First-principles data

* cubic GaSb [F$\bar{4}$3m, cubic], in compression along [100], other stresses relaxed: HSE06 on r2SCAN geometries (remark: not checked against measurements) ideal compressive strength (estimated at r2SCAN's peak strain) 6.39 GPa
* Al3Sc [Pm-3m], L12 structure, in compression along [100], other stresses relaxed: RPBE (remark: not checked against measurements) ideal compressive strength (first peak of the true stress) 16.5 GPa, engineering compressive strain at the peak stress 11.4 %